According to r2SCAN, a Σ13(510) Mo grain boundary with C at interstitial site 1 and C substituted at the loose site has an average segregation energy per defect of -0.59 eV, an interfacial energy of the grain boundary of 1.21 J/m^2 and a GB expansion e$_{GB}$ of 1.05 angstrom.
According to r²SCAN (our DFT code, on a learned potential's structure, mesh ang: 45), Cu Σ11(113) GB + V_Cu (tight site, 2× cell) has an average segregation energy per defect of -0.0167 eV and an interfacial energy of the grain boundary of 1.222 J/m^2.
At the PET-MAD (a learned potential, grain ang: 15, relaxed ang: 10) level, a Σ3(112) Cu grain boundary co-doped with S at interstitial position 1 and with O at both interstitial position 2 and the small-volume Cu site shows an average segregation energy per defect of -0.56 eV and a GB expansion e$_{GB}$ of 2.08 angstrom.
At the r2SCAN level, the C-doped Cu Σ13(510) GB (interstitial site 2) shows an average segregation energy per defect of -0.77 eV, a GB expansion e$_{GB}$ of 0.404 angstrom and a grain boundary specific resistivity of 0.403 fΩ m².
According to r²SCAN (VASP, on a learned potential's structure, coarse mesh), a Σ = 7 (0001) twist boundary in ruthenium with O occupying interstice 1 and P replacing the Ru atom at the roomy site has an average segregation energy per defect of -1.39 eV and an interfacial energy of the grain boundary of 0.24 J/m^2.
According to r2SCAN, a 3-fold supercell of the Σ11(113) copper boundary with P on the compressed lattice site and C at both the expanded lattice site and interstitial position 1 has an average segregation energy per defect of -0.59 eV and a GB expansion e$_{GB}$ of 1.02 angstrom.
According to r²SCAN (VASP, on a learned potential's structure, cutoff ev: 450, mesh ang: 32, semicore: True), a Σ5(210) GB in Rh with interstitial S at site 1 has an average segregation energy per defect of -1.96 eV.
According to PET-OMATPES (a learned potential), Co Σ5(100) twist GB + F_i (site 3) + N_Co (loose site) + B_Co (tight site) has an average segregation energy per defect of -1.32 eV and a GB expansion e$_{GB}$ of 0.984 angstrom.
According to r²SCAN (our DFT code, on a learned potential's structure, coarse mesh), a (10$\bar{1}$3) grain boundary in ruthenium with carbon filling interstice 1 and sulfur replacing the host atom at the open site has an average segregation energy per defect of -1.10 eV and an interfacial energy of the grain boundary of -0.69 J/m^2.
According to r²SCAN (VASP, on a learned potential's structure, coarse mesh), a Σ5(210) GB in Ir with interstitial P at site 1 has an average segregation energy per defect of -2.49 eV.
At the r²SCAN (VASP, on a learned potential's structure, cutoff ev: 450, mesh ang: 32, semicore: True) level, Mo Σ3(111) GB + O (interstitial, site 1) shows an average segregation energy per defect of -2.48 eV.
According to r²SCAN (VASP, on a learned potential's structure, cutoff ev: 450, mesh ang: 32), the Cu Σ5(310) grain boundary (structure 2) with C at interstitial site 2 and S substituted at the tight site has an average segregation energy per defect of -0.6 eV and an interfacial energy of the grain boundary of 0.35 J/m^2.
At the r²SCAN (our DFT code, on a learned potential's structure, mesh ang: 32) level, a Σ7(123) grain boundary in Ir with Cl for its tight atom shows an average segregation energy per defect of -1.85 eV and an interfacial energy of the grain boundary of 0.47 J/m^2.
At the PET-MAD (a learned potential) level, the Ru (10$\bar{1}$5) GB + C interstitial (site #2) shows an average segregation energy per defect of -1.27 eV and a GB expansion e$_{GB}$ of 0.278 angstrom.
At the r²SCAN (VASP, on a learned potential's structure, cutoff ev: 450, mesh ang: 32, semicore: True) level, the Ru (10$\bar{1}$5) GB + S interstitial (site #2) shows an average segregation energy per defect of -2.01 eV.
According to r²SCAN (VASP, on a learned potential's structure, mesh ang: 32), a Σ5(210) GB in Cu with interstitial S at site 1 and substitutional S at the expanded site has an average segregation energy per defect of -1.41 eV.
At the r2SCAN level, a Σ5(310) grain boundary in Mo with S in hole 1 and O in hole 2 shows an average segregation energy per defect of -2.38 eV and a GB expansion e$_{GB}$ of 1.19 angstrom.
According to r2SCAN, a (20$\bar{2}$1) grain boundary in ruthenium with sulfur filling interstice 1 and nitrogen replacing the host atom at the open site has an average segregation energy per defect of -1.03 eV, an interfacial energy of the grain boundary of -0.36 J/m^2 and a GB expansion e$_{GB}$ of 1.02 angstrom.
According to r²SCAN (VASP, on a learned potential's structure, cutoff ev: 450, mesh ang: 32), a Σ3(111) twin boundary in copper with oxygen replacing the host atom at the small-volume site in a 7-fold supercell has an average segregation energy per defect of 0.25 eV and an interfacial energy of the grain boundary of 0.13 J/m^2.
According to r2SCAN, a Σ27(115) CSL boundary in rhodium with an interstitial P atom in void 1 has an average segregation energy per defect of -1.77 eV, an interfacial energy of the grain boundary of -0.1 J/m^2 and a GB expansion e$_{GB}$ of 0.677 angstrom.
According to HSE06 (our DFT code, on a learned potential's structure, mesh ang: 24), a Σ19(331) grain boundary in Rh with S in hole 1 and N for its roomy atom has an average segregation energy per defect of -0.82 eV.
At the LDA (Quantum ESPRESSO, on a learned potential's structure, mesh ang: 31) level, Mo Σ3(112) GB + S (interstitial, site 1) shows an average segregation energy per defect of -1.00 eV and an interfacial energy of the grain boundary of -0.69 J/m^2.
At the r²SCAN (VASP, cutoff ev: 450, mesh ang: 32) level, a Σ11(113) grain boundary in Co with S for its tight atom shows an average segregation energy per defect of -0.35 eV.
According to HSE06 (our DFT code, on a learned potential's structure, mesh ang: 32), W Σ3(112) GB (3× cell, F_i at site 1, Si_i at site 3, S_W at the compressed site) has an average segregation energy per defect of -0.54 eV.
According to r²SCAN (our DFT code, on a learned potential's structure, coarse mesh), the (11$\bar{2}$2) grain boundary of Ru interstitially co-doped with C at site 1 and O at site 3 has an average segregation energy per defect of -0.68 eV and an interfacial energy of the grain boundary of -0.14 J/m^2.
According to r²SCAN (VASP, on a learned potential's structure, cutoff ev: 450, mesh ang: 32, semicore: True), the Ru (11$\bar{2}$1) GB + O interstitial (site #1) has an average segregation energy per defect of -0.88 eV and an interfacial energy of the grain boundary of 0.36 J/m^2.
At the r²SCAN (our DFT code, on a learned potential's structure, coarse mesh, spin orbit: True) level, a Σ5(100) twist grain boundary in W with N at interstitial site 2 shows an average segregation energy per defect of -3.35 eV and an interfacial energy of the grain boundary of 1.96 J/m^2.
According to r2SCAN, the second structure of the Σ = 11 (332) CSL boundary in rhodium co-doped with C (interstitial position 1 and the compressed lattice site), H (interstitial position 2) and S (the expanded lattice site) has an average segregation energy per defect of -0.33 eV, an interfacial energy of the grain boundary of 0.8 J/m^2, a GB expansion e$_{GB}$ of 0.866 angstrom and a grain boundary specific resistivity of 0.637 fΩ m².
At the r²SCAN (our DFT code, on a learned potential's structure, mesh ang: 45) level, a Σ19(331) boundary in rhodium with fluorine replacing the host atom at the spacious site shows an average segregation energy per defect of -2.44 eV and an interfacial energy of the grain boundary of -1.20 J/m^2.
According to r²SCAN (VASP, on a learned potential's structure, cutoff ev: 450, mesh ang: 32, semicore: True), a Σ5(310) grain boundary in Rh with C in hole 1 has an average segregation energy per defect of -0.71 eV.
At the r2SCAN level, a Σ5(310) grain boundary in Mo with C in hole 1 and C in hole 3 and S for its roomy atom and S for its tight atom, in a 3-fold cell shows an average segregation energy per defect of -1.26 eV, an interfacial energy of the grain boundary of 0.13 J/m^2, a GB expansion e$_{GB}$ of 1.24 angstrom and a grain boundary specific resistivity of 1.303 fΩ m².
At the LDA (VASP, on a learned potential's structure, mesh ang: 32) level, the Ru (10$\bar{1}$1) GB + P interstitial (site #2) shows an average segregation energy per defect of 0.33 eV and an interfacial energy of the grain boundary of 1.06 J/m^2.